## Co1 Ni3 Si8 (Cmmm, no. 65), neutral Ni vacancy (site 2 of 2), calculated in a cell of 24 atoms
DFT-PBEsol results
mean outward shift of the defect site's first shell of neighbours: -0.071 Å
largest shift of a host atom: 0.162 Å

## MgO (magnesium oxide) (R-3m, no. 166), neutral O vacancy, 32-atom simulation cell, -2.4% equibiaxial strain parallel to (111)
DFT-PBE results
mean outward shift of the defect site's first shell of neighbours: 0.004 Å
largest shift of a host atom: 0.008 Å